Computed values

formula  system  functional  result
second intermediate in the aqueous oxidation of the In-P bond of InCl2(H2O)-PH2 (a cluster model of InP) by H2O2  3 further explicit waters, etchant at 1 mol/L, multistep oxidation; at this point: with the bond whole and a new group other than water on the metal  B3LYP-D4/C-PCM  distance between the central In and the leaving P 2.714 Å
the second intermediate in the aqueous cleavage of the In-P bond of InCl2(H2O)-PH2 (a cluster model of InP) by HBr  3 further explicit waters, etchant at 1 mol/L, its parts already together, a path on which the metal first binds the new group; at this point: with the bond whole and a new group other than water on the metal  B3LYP-D4/C-PCM  distance between the central In and the leaving P 2.708 Å; In–Br distance to the incoming group 2.642 Å; bond angle between the newly attached and departing groups 89 degrees
second transition state in the aqueous oxidation of the In-P bond of In(OH)2(H2O)-PH2 (a cluster model of InP) by HO2⁻  3 further explicit waters, etchant at 1 mol/L, multistep oxidation; at this point: In-O forms  B3LYP-D4/C-PCM  distance between the central In and the leaving P 2.561 Å; imaginary frequency magnitude 67 cm⁻¹; incipient In–O bond length 3.040 Å; attack angle relative to the bond to the leaving group 73 degrees
INT2 structure on the aqueous-phase pathway for In–P scission of In(OH)2(H2O)-PH2 (a molecular model of InP) by the HF2⁻ anion  3 further explicit waters, etchant at 1 mol/L, a path on which the metal first binds the new group; at this point: with the bond whole and a new group other than water on the metal  B3LYP-D4/C-PCM  distance between the central In and the leaving P 2.763 Å; In–F distance to the incoming group 2.101 Å; bond angle between the newly attached and departing groups 98 degrees
intermediate 1 in the scission of the In-P bond of InP (cluster model In(OH)2(H2O)-PH2) by HF in an aqueous medium  3 further explicit waters, etchant at 1 mol/L, a path on which the metal first binds the new group; at this point: with the bond whole and no new group other than water on the metal  B3LYP-D4/C-PCM  distance between the central In and the leaving P 2.732 Å